Formula & Case & Method & Remark & Result \\
\hline
bare cubic TaN(100), distorted & C atom (in C12H30N4W; bonded to 3 H and C; one of 6 alike) of reacted W(NtBu)2(NMe2)2 (split into C10H24N3W (on N and Ta) and C2H6N (on Ta)), coverage 0.65 per nm² & RPBE ΔSCF on r2SCAN+rVV10 geometries & its lab check passed, but had no case like this; the thin slab distorts; the surface is metastable, as it has a lower form; the slab is probably too thin, so it may be 0.4 eV off; other products may be lower; the hole is probably overscreened in this small cell & C 1s binding energy (referenced to the Fermi level, calibrated to one measured line) 285.44 eV \\
hydroxylated α-cristobalite SiO2(101) (single silanols, 4.9 OH/nm²) & C atom (in C12H29O4Zr; bonded to 3 H and C; one of 8 alike) of reacted Zr(OiPr)4 (turned into C12H29O4Zr (with H from the slab, on O)), coverage 0.61 × 10¹⁴ cm⁻² & HSE06 ΔSCF on r2SCAN+rVV10 geometries & its lab check passed, but had no case like this; other products may be lower & BE(C 1s) relative to E_vac of the surface prior to adsorption (single-line experimental calibration) 289.81 eV \\
monoclinic HfO2(001) hydroxylated to 7.6 bridged OH groups/nm² & C atom (bonded to 2 H, O and C) of intact adsorbed EtOH, coverage 0.95 × 10¹⁴ cm⁻² & HSE06 ΔSCF on r2SCAN+rVV10 geometries & its lab check passed, but had no case like this & BE(C 1s) relative to E_vac of the surface prior to adsorption (single-line experimental calibration) 292.20 eV \\
pristine surface of amorphous Al2O3 & C atom (bonded to 3 H, and to Al of the surface) of intact adsorbed GaMe3, coverage 0.90 × 10¹⁴ cm⁻² & PBEsol ΔSCF on r2SCAN+rVV10 geometries & its lab check passed, but had no case like this; one small patch, and a learned potential made the glass; partly dissociated, with a bond stretched by over 18%; at best metastable, as a reacted form is lower & BE(C 1s) relative to E_vac of the surface prior to adsorption (single-line experimental calibration) 289.74 eV \\